Calculated properties

[rSCAN] cubic ScAgCd₂ (Fm3̄m), -0.8% biaxial strain in the (111) plane: DOS within ~0.2 eV of EF = 0.421 states/eV per atom, average Fermi velocity = 6.052 10⁵ m/s